Calculated properties

At the r2SCAN+rVV10 level, Cs$_8$Sb$_2$Te (Immm) shows an energy offset between the first and second valence bands of 0.01 eV. According to r2SCAN+rVV10, Fr2InBr5 (I4mm) has an energy offset between the first and second valence bands of 0.02 eV. At the r2SCAN+rVV10 level, Cs$_2$Hg$_3$Cl$_8$ (C2/m) shows an energy offset between the first and second valence bands of 0.09 eV. According to r2SCAN, In$_2$TiO$_5$ (Cmcm) has an energy offset between the first and second valence bands of 0.01 eV.